DFT results

optB88-vdW gives Ba2LaO6Ta (space group C2/m) a V/N of 16 Å^3/atom.

r2SCAN gives PRbSn (space group P3m1) a V/N of 32 Å^3/atom.

r2SCAN+D3(BJ) predicts that HgGa4P4Se (space group R3m) (+1.5% biaxial strain in the (0001) plane) has a V/N of 22 Å^3/atom.

rVV10 gives CSe (space group Pnma) a V/N of 26 Å^3/atom.

r2SCAN gives GaMoTa (space group I4mm) a V/N of 16 Å^3/atom.

optB86b-vdW gives TaW2Ti (space group Pm) a V/N of 16 Å^3/atom.

r2SCAN+D3(BJ) gives Pd2Tl3 (space group P-3m1) a V/N of 22 Å^3/atom.

r2SCAN predicts that ordered AlP0.25Sb0.75 (space group R3m) has a V/N of 27 Å^3/atom.

HSE06 predicts that Cu2HgPbTe4 (space group I-42m) has a V/N of 31 Å^3/atom.

HSE06+D3(BJ) gives S2Sb (space group C2/m) (+0.5% equibiaxial strain in (001)) a V/N of 22 Å^3/atom.

LDA predicts that HgPd3 (space group I4/mmm) has a V/N of 15 Å^3/atom.

AM05 gives WPd2 (space group Immm) (+3% biaxial strain in the (001) plane) a V/N of 15 Å^3/atom.